Computed values

CH3C(CH3)O adsorbate on a Si/Ti-terminated (131) slab of C54-type TiSi2 (bulk axes a < b < c) by optB88-vdW//rev-vdW-DF2 (remark: the same calculation in rev-vdW-DF2 missed its lab check on binding energies) → harmonic Gibbs free energy of adsorption at 10 Pa and 200 °C -0.67 eV, harmonic Gibbs free energy of adsorption at 10 Pa and 300 °C -0.38 eV, harmonic Gibbs free energy of adsorption at 10 Pa and 400 °C -0.10 eV
β-Si3N4(0001) with mixed NH2 (6.0 per nm²) and NH (6.0 per nm²) termination, reaction N-AlMe2* + NH3 + NH3 → N-AlMe(NH2)* + CH4 + NH3 (co-reactant's ligand exchange; following N-H* + AlMe3 → N-AlMe2* + CH4; the grafted Al is bonded to one N and two NH2 of the surface), lateral cell area of 1.50 nm² by RPBE//r2SCAN+rVV10 (remark: not checked against measurements) → coadsorption energy E_co-ads of both molecules before they react, negative if bound -0.18 eV, energy of the separated products relative to the separated reactants, at the best site found -1.21 eV
a stack of α-In2Se3 (fourfold side down), α-In2Se3 (fourfold side down) and α-In2Se3 (fourfold side up) (bottom to top) in AbBcA BcCaB CbAaC stacking, sites lettered from the bottom, anions in capitals by rev-vdW-DF2 (remark: not checked against measurements; rough, as the gap is nearly or fully closed) → vertical distance between the adjacent surface atomic planes of layers 1 and 2, counted from the bottom 2.908 Å, vertical distance between the adjacent surface atomic planes of layers 2 and 3, counted from the bottom 2.913 Å
a-SiCN:H with 39 at.% H (modeled as Si36N22C28H54), reaction Si-C + H2 → Si-H + H-C of one molecule with one Si-C bond, single typical site, bond length 1.89 Å, target Si coordination: 1 N and 3 C, leaving C coordination: 4 Si, angles to the bond at C: 89°, 104°, 132° by transition-state theory on r2SCAN+rVV10 (remark: not checked against measurements; the glass is a bond-switching model; no tunnelling or back reaction) → log10 of the frequency factor in s⁻¹ at 25 °C, zero-point term included 12.5, log₁₀ k (k in s⁻¹, from the reactant complex, 400 °C) -11.3, common logarithm of the rate per bond in s⁻¹ at sorption equilibrium with 1 bar of gas at 400 °C -17.9, log10 of the frequency factor in s⁻¹ at 400 °C, zero-point term included 12.1, log₁₀ k (k in s⁻¹, from the reactant complex, 900 °C) -1.5, common logarithm of the rate per bond in s⁻¹ at sorption equilibrium with 1 bar of gas at 900 °C -7.4
HBr-covered Si(100), 0.8 molecules/nm² adsorbed on the clean p(2×2) buckled-dimer reconstruction, reaction HBr(g) → HBr(surface, split or whole), A = 1.18 nm² per surface cell by HSE06//r2SCAN+rVV10 (remark: r2SCAN+rVV10 missed its lab check on metals) → ΔE_r averaged over coverage from 0 to this value -2.82 eV
beta-PdCl2 (R-3) by r2SCAN+rVV10//rev-vdW-DF2 (remark: has imaginary modes; on a k-mesh that can miss the band edges) → theoretical band-gap energy 1.4 eV
(110) CuI, reaction Cu* + I* + pyridine(g) → Cu vacancy + CuI(py)(g) (py = pyridine) at a top Cu atom (originally bonded to 3 I), A = 1.52 nm² per surface cell by ωB97M-V//r2SCAN+rVV10 (remark: not checked against measurements; includes a rearrangement of the surface; the vacancy's form may be peculiar to r2SCAN+rVV10) → energy of the overall reaction per atom removed 2.15 eV
aqueous conversion of [NbO(C3H2O4)(OH)2(H2O)]⁻ (distorted octahedral, singlet, ligand bound by 2 carboxyl O) to [NbO(C3H2O4)(OH)2]⁻ (square pyramidal, singlet, ligand bound by 2 carboxyl O), balanced by liquid water; ligand, in any protonation state: malonate by r2SCAN-D4/SMD//B3LYP-D4 with no outer waters (remark: not checked against measurements) → ΔG⦵ at 25 °C 6.9 kJ mol⁻¹
C interstitial at the asymmetric Σ33 (-2 -13 5)/(-3 -3 2) grain boundary in bcc Mo (misorientation angle 33.6°), site no. 8 of 76 in order of increasing energy from a machine-learning potential, 0.72 solutes per nm² by r²SCAN → minimum C–Mo separation 2.07 Å, net Bader charge of the C solute atom -1.45 e, Voronoi cell volume of the C solute 10.6 Å3
monoclinic hafnium oxide (P2_1/c, #14), Hf self-interstitial, charge state 0 by r²SCAN (remark: such values missed their lab check, which had only other elements; the frozen core may make Hf's shifts 10 to 20% too large) → Hf 4f E_B(defective) − E_B(pristine) in the initial-state picture for an atom 0.0 Å from the defect centre -2.21 eV, Hf 4f binding energy shift from the defect-free crystal in the initial-state approximation, for one atom 2.6 Å from the defect centre (lower value of 2 site types at this distance) -0.68 eV, initial-state Hf 4f core-level shift (CLS, binding-energy scale) from pristine bulk for one atom in the shell 2.6 Å from the defect center, higher in value of the shell's 2 site classes -0.60 eV, Hf 4f E_B(defective) − E_B(pristine) in the initial-state picture for an atom 2.8 Å from the defect centre -0.44 eV, Hf 4f E_B(defective) − E_B(pristine) in the initial-state picture for an atom 3.0 Å from the defect centre 0.13 eV, Hf 4f E_B(defective) − E_B(pristine) in the initial-state picture for an atom 3.2 Å from the defect centre -0.19 eV
diamond (carbon), O at a substitutional site, Δμ_i = 0 for all elements, relative to the elemental phases by HSE06 (remark: not checked against measurements) → formation energy ΔE_f with the Fermi level at the center of the bandgap 5.31 eV, defect charge state q (E_F at midgap) 0.00 e, formation energy at the VBM for charge state +2 2.95 eV, formation energy at the VBM for charge state +1 3.29 eV, formation energy at the VBM for charge state 0 5.31 eV, formation energy at the VBM for charge state -1 9.45 eV
an O vacancy near the interface of Hf0.5Zr0.5O2/SiO2 on Si(001), 2.2 Å into the amorphous SiO2 from interface 1, the upper (001) face of Si against SiO2, at a site bonded to 2 Si by HSE06 (remark: one site in one model) → total spin magnetization in charge state 0 0.00 Bohr magnetons, shortest Si-Si distance across the vacancy in charge state 0 2.51 Å
4H-SiC (P63mc), F on C's site next to interstitial F, in its lowest form at each charge by DD-r2SCAN (remark: not checked against measurements) → relaxation volume ΔV_rel of the +2 charge state, Fermi energy at the valence band edge 9.9 Å3, relaxation volume in charge state +2 with the Fermi level at the conduction band minimum 10.9 Å3, biaxial strain coefficient of the formation energy ((001) plane, tensile strain positive) in charge state +2, Fermi energy at the valence-band maximum -349 meV/%, strain derivative of the defect formation energy for uniaxial stress along [100] (tensile strain positive), charge state +2, E_F at the VBM, minimum over defect orientations -185 meV/%, maximum strain derivative of the defect formation energy over orientations, uniaxial tension along [100], charge state +2, Fermi level at the VBM -48 meV/%
amorphous oxide of In and Ga in the atomic ratio 3:1, In atom (bonded to 6 O; 3.05 Å from the defect) at interstitial H (charge +1; as a hydroxyl; nearest metals Ga at 2.3 Å, In at 2.6 Å, In at 2.8 Å, In at 3.0 Å and In at 3.0 Å) by HSE06 on r2SCAN geometries (remark: such values missed their lab check, which had only other elements; a learned potential made the glass) → ¹¹⁵In NMR quadrupolar coupling parameter C_Q -399 MHz
amorphous oxide of In and Ga in the atomic ratio 1:1, Ga atom (bonded to 4 O at 1.82 to 1.90 Å) (the higher in coupling of 2 such), no defects, quench #4 by HSE06 on r2SCAN geometries (remark: such values missed their lab check; a learned potential made the glass) → ⁷¹Ga quadrupolar coupling constant C_Q 25.4 MHz
HfZrO4 (Pc), W on Hf's site next to interstitial H, an ordered alloy, in its lowest form at each charge by DD-r2SCAN (remark: not checked against measurements) → E(-1/0) - E_VBM 4.49 eV, pressure coefficient of the (0/-1) transition level relative to the valence band maximum 31 meV/GPa, rate of change with pressure of E_C − E_T for the (0/-1) level -18 meV/GPa